Compound; System; Method; Remark; O 1s BE (vs. E_vac of the adsorbate-free surface, one-point calibration to experiment) [eV]; O 1s core-level shift with respect to the substrate line [eV]
silanol-terminated SiO2 (α-cristobalite, (101) face) with 4.9 single ≡Si–OH sites per nm²; "surface O atom (bonded to H and Si, and to Al of the adsorbate; donating an H bond to O; 0.1 Å below the adsorbate-free surface's top heavy atom) beside the adsorbed product of the step O-H* + AlMe2Cl → O-AlMeCl* + CH4, surface coverage 0.61 nm⁻²"; HSE06 ΔSCF on r2SCAN+rVV10 geometries; "its lab check passed, but had no case like this; the product may have lower forms"; 540.00; 2.05